At the DFT-r2SCAN level, the In$_{\mathrm{Ge}}$ defect in ZrSr$_{2}$GeO$_{6}$ (Fm$\bar{3}$m, No. 225) (1 in 4) (remark: doubtful: the cell's symmetry or starting geometry may have kept it from a lower structure) shows a mean distance from the doped site to its 6 nearest neighbours of 2.039 Å.

According to PET-OMAD-S (machine-learned potential), Cu8Te3SeS4 (P1) has a volume of 19.2 Å³ per atom.

At the MS2 level, PtPdLa$_{3}$Ge$_{4}$ (Cm, No. 8) (remark: doubtful: it includes the strain energy of another functional's geometry) shows an energy of mixing from La3Pt2Ge4 and La3Pd2Ge4 in the C2/m structure of 0.338 meV/atom.

According to DFT (LDA), the neutral In$_{\mathrm{La}}$ defect (14-fold site) in In$_{3}$La$_{10}$Sb$_{3}$ (P$\bar{6}$2m, No. 189) (32-atom cell) has a density of states within about 0.4 eV of the Fermi level of 1.123 states/eV per atom.

According to r2SCAN+SOC, Al$_{6}$AgSr (P4/mmm, No. 123) has a formation energy of -0.18 eV per atom.

At the rVV10 level, a neutral S-on-Re antisite (site 1 of 2) in Mo3Re2S7Te3 (Cm) (30-atom cell, from the pure elements) shows a formation energy of 1.93 eV.

According to DFT-r2SCAN, a neutral K vacancy (9-fold site) in KTaS5 (P21/c) (56-atom cell) has a mean outward shift of the defect site's first shell of neighbours of -0.021 Å and a largest shift of a host atom of 0.173 Å.

At the DFT-PBEsol level, stannite CuZn2InS4 (I-42m) shows a calculated band gap of 0.78 eV.

According to DFT-HSE06, the neutral Sr$_{\mathrm{La}}$ defect (site 1 of 2) in ZrLa$_{2}$SrO$_{6}$ (R3, No. 146) (70-atom cell, from the pure elements) (remark: doubtful: it includes the strain energy of another functional's geometry) has a formation energy of 4.82 eV.

According to TM, K2CuNiF6 (I4/mmm) (remark: doubtful) has a largest spin moment on one atom of 1.538 μB.

According to HSE06+D3, a freestanding sheet of SnZrS$_{4}$ (Cm, No. 8) (1 layer) has an electron affinity of 6.05 eV.

According to DFT-PBEsol, a Cu$_{4}$Au$_{4}$Ge(001) slab (I4/mmm, No. 139) (5.7 Å film) (remark: doubtful) has a density of states within about 0.2 eV of the Fermi level of 0.228 states/eV per atom.